Calculated properties

Na2MnF6 [P-31m, #162], FM by HSE06 -> largest single-site spin moment (m_max) 2.662 μ_B
K4NiP2 [R-3m, #166] by HSE06 (remark: not the ground state) -> largest single-site spin moment (m_max) 1.173 μ_B